DFT results

According to PET-OMat-S (machine-learned potential), Mn5CdSe in P4/mmm has a stiffness matrix element C44 of 38.46 GPa.

At the MACE-MPA-0 (machine-learned potential) level, rhombohedral AlGaS3 in R-3c shows a stiffness matrix element C44 of 21.97 GPa.

At the PET-MAD-S 1.6 (machine-learned potential) level, tetragonal Mg2CsRbF6 in P4/mmm shows a stiffness matrix element C44 of 52.13 GPa, a Poisson's ratio from the Hill-averaged bulk and shear moduli of 0.248, a speed of sound (longitudinal, polycrystalline) of 5.451 km/s, a polycrystalline transverse sound velocity of 3.154 km/s and an elastic-constant Debye temperature T_D of 431.7 K.

At the EAM (force field) level, tetragonal AlCuTi2 in P4/mmm shows a stiffness matrix element C44 of 45.17 GPa, a Poisson's ratio from the Hill-averaged bulk and shear moduli of 0.358, a speed of sound (longitudinal, polycrystalline) of 4.973 km/s, a polycrystalline transverse sound velocity of 2.342 km/s and an elastic-constant Debye temperature T_D of 311.2 K.

According to PET-OMat-S (machine-learned potential), CoNiB2 in P4/mmm has a stiffness matrix element C44 of 59.97 GPa, a Poisson's ratio from the Hill-averaged bulk and shear moduli of 0.415, a speed of sound (longitudinal, polycrystalline) of 6.943 km/s, a polycrystalline transverse sound velocity of 2.651 km/s and an elastic-constant Debye temperature T_D of 451.6 K.

At the PET-OMat-S (machine-learned potential) level, hexagonal MoNbN2 in P-6 shows a stiffness matrix element C44 of 120.2 GPa, a Poisson's ratio from the Hill-averaged bulk and shear moduli of 0.334, a speed of sound (longitudinal, polycrystalline) of 7.441 km/s, a polycrystalline transverse sound velocity of 3.715 km/s and an elastic-constant Debye temperature T_D of 553.6 K.

According to Stillinger-Weber (force field), trigonal Cd2SeTe in P3m1 has a stiffness matrix element C44 of 22.52 GPa, a Poisson's ratio from the Hill-averaged bulk and shear moduli of 0.281, a speed of sound (longitudinal, polycrystalline) of 3.701 km/s, a polycrystalline transverse sound velocity of 2.042 km/s and an elastic-constant Debye temperature T_D of 216.3 K.

According to Stillinger-Weber (force field), tetragonal Cd5S2Se2Te in I-4m2 has a stiffness matrix element C44 of 35.46 GPa, a Poisson's ratio from the Hill-averaged bulk and shear moduli of 0.260, a speed of sound (longitudinal, polycrystalline) of 4.139 km/s, a polycrystalline transverse sound velocity of 2.359 km/s and an elastic-constant Debye temperature T_D of 258.2 K.